regular O atom near the interface of Al2O3 on cation-terminated In0.5Ga0.5As(001), 0.5 Å into the amorphous Al2O3 from interface 1, the upper cation-terminated (001) face of In0.5Ga0.5As against Al2O3, total charge +1, reaction: H in a bond of the channel → H on the interface's O by r2SCAN (remark: one path at one site in one model; the bonds that change differ from those named; the products have a lower arrangement; only H's modes are counted; not checked against measurements) => zero-point energy of the transition state minus that of the reactant state, with hydrogen -0.078 eV, zero-point energy correction to the forward activation energy, with deuterium -0.055 eV, ΔE_ZPE,rev (H) -0.169 eV, zero-point correction to the reverse barrier with deuterium -0.119 eV, ZPE(final state) − ZPE(initial state), H isotope 0.091 eV, ΔZPE of reaction for D 0.064 eV
oxygen vacancy near the a-Hf₀.₅Zr₀.₅O₂/a-SiO₂ interface, 0.8 Å into the amorphous SiO2 from interface 1, total charge +1, reaction: H in the O vacancy → the vacancy + H on a nearby anion by r2SCAN (remark: one path at one site in one model; only H's modes are counted; not checked against measurements) => zero-point energy of the transition state minus that of the reactant state, with hydrogen -0.103 eV, zero-point energy correction to the forward activation energy, with deuterium -0.073 eV, ΔE_ZPE,rev (H) -0.156 eV, zero-point correction to the reverse barrier with deuterium -0.110 eV, ZPE(final state) − ZPE(initial state), H isotope 0.052 eV, ΔZPE of reaction for D 0.037 eV
Si dangling bond back-bonded to two Si and one O near the HfSiO₄/Si(001) interface, 0.6 Å into the Si from interface 2, the lower (001) face of Si against HfSiO4, total charge 0, reaction: Si• + H2S → Si-SH + H by r2SCAN (remark: one path at one site in one model; the bonds that change differ from those named; the released atom ends up bonded, not free; only H's modes are counted; not checked against measurements) => zero-point energy of the transition state minus that of the reactant state, with hydrogen -0.143 eV, zero-point energy correction to the forward activation energy, with deuterium -0.101 eV, ΔE_ZPE,rev (H) -0.093 eV, zero-point correction to the reverse barrier with deuterium -0.066 eV, ZPE(final state) − ZPE(initial state), H isotope -0.049 eV, ΔZPE of reaction for D -0.035 eV
oxygen vacancy (V_O) in the vicinity of the SiO₂/Si(001) interface, 5.9 Å into the amorphous SiO2 from interface 1, total charge 0, reaction: Si-Si + HCl → Si-Cl + H-Si by r2SCAN (remark: one path at one site in one model; may include a change elsewhere in the stack; only H's modes are counted; not checked against measurements) => zero-point energy of the transition state minus that of the reactant state, with hydrogen -0.057 eV, zero-point energy correction to the forward activation energy, with deuterium -0.040 eV, ΔE_ZPE,rev (H) -0.099 eV, zero-point correction to the reverse barrier with deuterium -0.070 eV, ZPE(final state) − ZPE(initial state), H isotope 0.042 eV, ΔZPE of reaction for D 0.030 eV
•C≡Si3 defect near the interface of SiO₂ on polar-face 4H-SiC in model 3, 0.7 Å into the 4H-SiC from interface 2, the C face, (000-1), of 4H-SiC against SiO2, total charge +1, reaction: C-H → bare C + H in a nearby bond by r2SCAN (remark: one path at one site in one model; the bonds that change differ from those named; the products have a lower arrangement; only H's modes are counted; the same calculation in HSE06 missed its lab check) => zero-point energy of the transition state minus that of the reactant state, with hydrogen -0.139 eV, zero-point energy correction to the forward activation energy, with deuterium -0.098 eV, ΔE_ZPE,rev (H) -0.131 eV, zero-point correction to the reverse barrier with deuterium -0.092 eV, ZPE(final state) − ZPE(initial state), H isotope -0.009 eV, ΔZPE of reaction for D -0.006 eV
regular Hf–O bond near the a-HfO₂/monolayer WSe₂ interface, 2.4 Å into the amorphous HfO2 from interface 1, total charge 0, reaction: Hf-O + HF → Hf-F + H-O by r2SCAN+rVV10 (remark: one path at one site in one model; only H's modes are counted, with one too many at the saddle; not checked against measurements) => zero-point energy of the transition state minus that of the reactant state, with hydrogen -0.043 eV, zero-point energy correction to the forward activation energy, with deuterium -0.031 eV, ΔE_ZPE,rev (H) -0.071 eV, zero-point correction to the reverse barrier with deuterium -0.050 eV, ZPE(final state) − ZPE(initial state), H isotope 0.028 eV, ΔZPE of reaction for D 0.020 eV
O vacancy in the interfacial region of orthorhombic HfO₂(100) on amorphous SiO₂, 5.0 Å into the amorphous SiO2 from interface 1, total charge 0, reaction: Si-Si + H2 → Si-H + H-Si by r2SCAN (remark: one path at one site in one model; may include a change elsewhere in the stack; only H's modes are counted; not checked against measurements) => zero-point energy of the transition state minus that of the reactant state, with hydrogen 0.067 eV, zero-point energy correction to the forward activation energy, with deuterium 0.047 eV, ΔE_ZPE,rev (H) -0.102 eV, zero-point correction to the reverse barrier with deuterium -0.072 eV, ZPE(final state) − ZPE(initial state), H isotope 0.168 eV, ΔZPE of reaction for D 0.119 eV